Calculated properties

1. cubic K₂NaAlF₆ (dipotassium sodium hexafluoroaluminate) (Fm3̄m), (110) facet, thickness t = 5.7 Å: HSE06@PBE electron affinity 1.72 eV